Simulation summary

orthorhombic Fe<sub>2</sub>NiPd (Cmmm) by HSE → formation enthalpy -0.23 eV per atom
tetragonal ordered Nb<sub>0.5</sub>Ta<sub>0.5</sub>C (P4mm) by optB88-vdW (remark: doubtful: it includes the strain energy of another functional's geometry) → formation enthalpy -0.72 eV per atom
tetragonal ordered BaMg<sub>0.25</sub>Zn<sub>0.75</sub>Ge (I-42m) by r²SCAN → formation enthalpy -0.56 eV per atom
monoclinic BeSe<sub>4</sub>Zn<sub>3</sub> (Pm) by WC (remark: doubtful: it includes the strain energy of another functional's geometry) → formation enthalpy -0.68 eV per atom
hexagonal ordered NbSe<sub>0.25</sub>S<sub>0.75</sub> (P-6m2) by GGA-PBEsol → formation enthalpy -1.00 eV per atom
In2Al3As3Bi2 (R3m) by rSCAN (remark: doubtful: it includes the strain energy of another functional's geometry) → formation enthalpy -0.23 eV per atom
rhombohedral ordered Ga<sub>0.75</sub>Al<sub>0.25</sub>P<sub>0.75</sub>Sb<sub>0.25</sub> (R3m) by HSE (remark: doubtful: it includes the strain energy of another functional's geometry) → formation enthalpy -0.39 eV per atom
Al2ScPd3 (P4/mmm) by BEEF-vdW → formation enthalpy -0.84 eV per atom
tetragonal AgF<sub>4</sub>Sr (I4/mcm) by vdW-DF-cx (remark: doubtful: it includes the strain energy of another functional's geometry) → formation enthalpy -2.58 eV per atom
tetragonal CsNaO<sub>4</sub>Se (I-4) by LDA (remark: doubtful: it includes the strain energy of another functional's geometry) → formation enthalpy -1.54 eV per atom
tetragonal BeSe<sub>5</sub>Zn<sub>4</sub> (I-4m2) by r²SCAN+D4 (remark: doubtful: it includes the strain energy of another functional's geometry) → formation enthalpy -0.84 eV per atom
tetragonal Mg<sub>3</sub>RuSc<sub>4</sub> (P4/mmm) by SevenNet-0 (machine-learned potential) (remark: doubtful: it relaxed to a cell whose proportions differ from the given one's by over 8%) → formation enthalpy -0.23 eV per atom
Pd9InSn2 (P-3m1) by PET-OMat-S (machine-learned potential) → formation enthalpy -0.50 eV per atom
SrCdAg5 (I-4m2) by TM → formation enthalpy -0.12 eV per atom
ScZrTi2Bi2 (I4mm) by GGA-PBEsol → formation enthalpy -0.41 eV per atom
monoclinic HfMo<sub>2</sub>Se<sub>5</sub>Te (Cm) by r²SCAN+rVV10 → formation enthalpy -0.81 eV per atom
Ca3HfZr2Sb6 (Cm) by r²SCAN+rVV10 (remark: doubtful: it includes the strain energy of another functional's geometry) → formation enthalpy -0.89 eV per atom
monoclinic AlGa<sub>2</sub>Sb<sub>3</sub> (Cm) by GGA-PBEsol → formation enthalpy -0.12 eV per atom
orthorhombic ordered Cd<sub>0.8</sub>Mg<sub>0.2</sub>Se<sub>0.4</sub>Te<sub>0.6</sub> (Imm2) by GGA-PBEsol → formation enthalpy -0.53 eV per atom
Cs2ThIBr5 (Cm) by PET-OMat-S (machine-learned potential) → formation enthalpy -1.93 eV per atom
cubic AlAu<sub>2</sub>Y (Fm-3m) by mBEEF → formation enthalpy -0.87 eV per atom
orthorhombic Al<sub>3</sub>CuNiRu (Amm2) by BLYP (remark: doubtful: it includes the strain energy of another functional's geometry) → formation enthalpy -0.36 eV per atom
trigonal SSeZr (P-3m1) by r²SCAN (remark: doubtful: it includes the strain energy of another functional's geometry) → formation enthalpy -1.70 eV per atom
GeC2O4 (C2/c) by rVV10 → formation enthalpy -1.23 eV per atom